Calculated properties

Crystal & Symmetry & Case & Method & Remark & Diffusion barrier of interstitial copper along the most favourable path [eV] \\
\hline
pyrochlore gadolinium hafnate & - & ion: Cu, by: interstitial, directions: 1 & r2SCAN (on a learned potential's structures, which DFT didn't relax again where its forces were small, with any size correction from that potential's own relaxations) & here with no correction for the supercell's size & 1.40 \\
orthorhombic Ca2Fe2O5 (dicalcium ferrite) & #46 & ion: Cu, by: interstitial, directions: 1 & r2SCAN (on a learned potential's structures, which DFT didn't relax again where its forces were small, with any size correction from that potential's own relaxations) & - & 0.43 \\
Cs2ZnO2 & I4/mmm & ion: Cu, by: interstitial, directions: 1 & r2SCAN+rVV10 (on a learned potential's structures, which DFT didn't relax again where its forces were small, with any size correction from that potential's own relaxations) & - & 1.14 \\
cubic Ba3Sc2Te2O12 & #224 & ion: Cu, by: interstitial, directions: 1 & r2SCAN (on a learned potential's structures, which DFT didn't relax again where its forces were small, with any size correction from that potential's own relaxations) & - & 3.86 \\
hexagonal Ba3Ir2O9 & #194 & ion: Cu, by: interstitial, directions: 1 & r2SCAN (on a learned potential's structures, which DFT didn't relax again where its forces were small, with any size correction from that potential's own relaxations) & here with no correction for the supercell's size & 2.70 \\
cubic Mg3In2Si3O12 & #230 & - & r2SCAN (on a learned potential's structures, which DFT didn't relax again where its forces were small, with any size correction from that potential's own relaxations) & here with no correction for the supercell's size & 0.3 \\
SrLaAlO4 & P42/nmc & ion: Cu, by: interstitial, directions: 1 & r2SCAN (on a learned potential's structures, which DFT didn't relax again where its forces were small, with any size correction from that potential's own relaxations) & here with no correction for the supercell's size & 0.42 \\
rhombohedral AlMoO3 & #148 & ion: Cu, by: interstitial, directions: 1 & r2SCAN+U (on a learned potential's structures, which DFT didn't relax again where its forces were small, with any size correction from that potential's own relaxations) & - & 2.83 \\